## reaction AlH(iPr-amd)* → AlH* + iPr-amd* on Al-terminated Ni2Al3(10-11), iPr-amd: N,N'-diisopropylacetamidinate
rev-vdW-DF2 results
remark: this method missed its lab check
barrier height from the adsorbed reactant to the transition state: 1.27 eV